DFT results

LDA predicts that MnCoAs4 in P2/m (+2% (001) biaxial strain) has a mean density of states in a window of roughly ±0.2 eV centred on EF of 0.568 states/eV per atom, a spin polarisation of the electronic states near the Fermi level of -55.70 % and a largest on-site spin moment of 0.644 μ_B. LDA gives hcp copper in P63/mmc (under 4.5 GPa pressure) a mean density of states in a window of roughly ±0.2 eV centred on EF of 0.308 states/eV per atom and a ⟨vF⟩ of 9.982 10⁵ m/s.